Simulation summary

Al1 Cu2 Ru1 [P-3m1, no. 164] was studied in WC, where its near-Fermi-level density of states (DOS, window half-width ≈ 0.2 eV) equals 0.806 states/eV per atom.